First-principles data

* LaLu$_{3}$Al$_{4}$O$_{12}$ (Im$\bar{3}$m): AM05 (remark: doubtful: it includes the strain energy of another functional's geometry) mixing enthalpy with respect to Pm$\bar{3}$m LaAlO$_{3}$ and Pm$\bar{3}$m LuAlO$_{3}$ 3.194 meV per atom